Q: What does DFT (PBEsol) give for intermetallic AlAg2Ni (Pmm2) (at 12 GPa)?
A: The DOS within ~0.2 eV of E_F is 0.389 states/eV per atom.

Q: What does DFT (PBEsol) give for 4H-Ag (P63/mmc)?
A: The DOS within ~0.2 eV of E_F is 0.272 states/eV per atom and the avg. Fermi velocity v_F is 13.61 10⁵ m/s.

Q: What does DFT (PBEsol) give for an isolated sheet of hafnium vanadium selenide (Hf3VSe8) (remark: doubtful: the average over energy may be far from the value at the Fermi level itself, and can even change the other way)?
A: The DOS within ~0.2 eV of E_F is 0.467 states/eV per atom.

Q: What does GFN1-xTB (tight binding) give for Si2CGe (R3m)?
A: The DOS within ~0.2 eV of E_F is 0.113 states/eV per atom.